Calculated properties

We ran r²SCAN+rVV10 on Si₀.₆₇P₀.₂₃Al₀.₁O₂.₀₆₅ glass (remark: a learned potential made the glass; the cells have voids) and found that its density d is 2.32 g/cc.